Computed values

amorphous Al2O3 between TiN(001) electrodes with 5.2 more O per nm², Al atom (bonded to 4 O at 1.78 to 1.80 Å; 3.2 Å into the amorphous Al2O3 from the electrode's outer plane) in a stack; r2SCAN ΔSCF (remark: atoms' shifts narrowly missed their lab check; one small model of the interface; the stack has a lower, rebuilt form; the shift's zero is unsure by a few tenths of an eV; the frozen core made Al's shifts 12% off in test molecules); ΔEB(Al 2p) relative to the a-Al2O3 average taken 3–5.5 Å from the metal electrode -0.28 eV
Ni-substituted polar orthorhombic Hf0.5Zr0.5O2 with Ni on 6.25% of cation sites and 3.12% of the O sites vacant to compensate it, fully relaxed, single Hf15Zr15Ni2O62 SQS; DFT-HSE06; mean strain-clamped static permittivity, electronic plus ionic 22.5; static dielectric constant for E ∥ a (long axis), clamped cell 19.3; κ along b (static, fixed strain) 23.3; low-frequency dielectric constant along [001], the polar axis, at constant strain 24.9
silica [P3_121], α-quartz structure, (0001)[-12-10] shear, all other stress components relaxed; DFT-r2SCAN (remark: the indices depend on the axes' setting, which may be turned 180° about c from the usual one; past the first instability in r2SCAN); shear-induced dilatation at 14% shear strain 0.5 %; shear-induced dilatation at 14.4% shear strain 0.7 %
ring opening of adsorbed cyclo[C(CHC)CCCHCHCH] to CCHCHCHC(C)CHC* on Ru(10-11); optB88-vdW//rev-vdW-DF2 (remark: not checked against measurements); reaction energy with each species adsorbed separately -0.25 eV
TiCl4 on GaAs(110) with every top Ga capped by one OH and every top As capped by one H, undissociated, 0.74 molecules/nm²; RPBE-D3//r2SCAN+rVV10 (remark: not checked against measurements; the surface is metastable, as it has a lower form; at best metastable, as a reacted form is lower in r2SCAN+rVV10); binding energy to the surface (negative if bound) -0.98 eV
bare TiN(100), P atom (bonded to 3 H, and to Ti of the surface) of intact adsorbed PH3, coverage 0.86 per nm²; RPBE ΔSCF on r2SCAN+rVV10 geometries (remark: not checked against measurements); XPS chemical shift of P 2p3/2 vs. P bonded to 3 H in PH3(g) (adsorbate-free surface work function added) -2.73 eV
non-crystalline In-Ga oxide of metal composition In:Ga = 1:5, Ga atom (bonded to 5 O; 3.87 Å from the defect) at interstitial H (charge -1; as H on metal; nearest metals Ga at 1.5 Å, Ga at 2.5 Å, In at 2.5 Å, Ga at 3.0 Å and Ga at 3.2 Å); DFT-r2SCAN (remark: not checked against measurements; a learned potential made the glass; usually not the lowest form at this charge; includes a lasting rearrangement of the glass; without the cell's charged background, about 0.2 eV higher per unit of positive charge; with the core hole its sign may differ); Ga 1s binding energy shift in the initial-state approximation, relative to the Ga mean in the pristine film 0.06 eV; Ga 1s binding energy shift in the initial-state approximation, relative to the same atom without the defect 0.20 eV
an adlayer of atomic N on Si/Ti-terminated C54-TiSi2(131) (axes a < b < c), 1.11 nm² cell; rev-vdW-DF2 (remark: the surface itself rearranges; lies above a mixture of thinner and denser layers in rev-vdW-DF2; may be far too high, as forms that rebuild the surface were set aside); electron work function at a surface coverage of 15.4 nm⁻² 5.21 eV; average Bader charge per adsorbate at a coverage of 15.4 nm⁻² -2.04 e
InGaZnO4 (amorphous), In atom (bonded to 5 O and 1 H; to 6 O without the defect; 2.09 Å from the defect) at an O vacancy holding one H (charge +1; as H on metal; the missing O was bonded to 3 In and 1 Zn; nearest metals Zn at 1.8 Å, In at 2.2 Å, In at 2.3 Å, In at 2.5 Å and Zn at 3.0 Å); DFT-r2SCAN (remark: not checked against measurements; a learned potential made the glass; without the cell's charged background, about 0.2 eV higher per unit of positive charge; with the core hole its sign may differ); In 1s binding energy shift in the initial-state approximation, relative to the In mean in the pristine film 0.12 eV; In 1s binding energy shift in the initial-state approximation, relative to the same atom without the defect 0.41 eV
H-terminated 4H-SiC(11-20), reaction CH3(g) + H* → CH4(g) (abstraction by a radical) at a surface Si atom, 1.07 nm² supercell; transition-state theory on RPBE//r2SCAN+rVV10 (remark: r2SCAN+rVV10 missed its lab check on barriers); common logarithm of the barrier-crossing frequency per free site, in s⁻¹, from the gas at 1 Torr and 1100 °C 3.2; common logarithm of the barrier-crossing frequency per free site, in s⁻¹, from the gas at 1 Torr and 1350 °C 3.4; common logarithm of the barrier-crossing frequency per free site, in s⁻¹, from the gas at 1 Torr and 1600 °C 3.6
splitting of SiH3OH* into co-products SiH3* and OH* on the (110) face of tungsten; RPBE//rev-vdW-DF2 (remark: it probably has a faster way to split); activation energy from the adsorbed reactant 0.65 eV; transition-state energy referenced to the vapour-phase reactant -1.54 eV
amorphous In-Ga-Zn oxide (In:Ga:Zn = 3:1:2), O atom (bonded to 2 In and 2 Zn at 1.94 to 2.10 Å), defect-free, quenched sample 1; HSE06 on r2SCAN geometries (remark: such values missed their lab check; a learned potential made the glass; the sign means little, as η is near 1); C_Q(¹⁷O) -2.37 MHz
monolayer of SnSe isostructural with SnS, at +2% strain along the armchair axis with the other axis held, in a form with no polar shift, on the polar form's lattice; DFT-PBEsol (remark: not checked against measurements); total energy with respect to the polar structure 3.60 meV per 4-atom cell
isolated Nb adatom on 2 ML of pseudomorphic Nb on Ta(110); r2SCAN+rVV10 (remark: not checked against measurements; functionals disagree on its spin; the added element's arrangement is assumed); lowest hopping diffusion barrier 0.237 eV
the gas-phase reaction Co(CO)3(NO) → Co(CO)3 + NO; a collision-limit estimate on r2SCAN-D4//PBE0-D3(BJ) (remark: not checked against measurements; the functionals disagree widely; the program warned about an electronic state); log10(k∞,max/s⁻¹) at 200 °C -10.3; log10(k∞,max/s⁻¹) at 300 °C -5.2; log10(k∞,max/s⁻¹) at 400 °C -1.6
atomic O adsorbed on fluorinated monoclinic HfO2(-111), with 18.3 F per nm², adsorbate surface density 0.76 × 10¹⁸ m⁻²; r2SCAN+rVV10 (remark: the surface is metastable, as it has a lower form; a bond of the surface opens); d_min(O_ads-Hf_surf) 2.23 Å; shortest interfacial O–O bond (adsorbate–surface) 1.49 Å